With LAK on r2SCAN geometries, we obtain for an O atom (bonded to 2 In and 1 Ga; 2.58 Å from the defect) at interstitial H (charge -1; as H on metal; nearest metals Ga at 1.6 Å, In at 2.0 Å, Ga at 2.9 Å, Ga at 3.1 Å and Ga at 3.1 Å) in low-density amorphous InGaZnO4 (5.24 g/cm³) (remark: such values missed their lab check; a learned potential made the glass; usually not the lowest form at this charge) a C_Q(¹⁷O) of 5.02 MHz.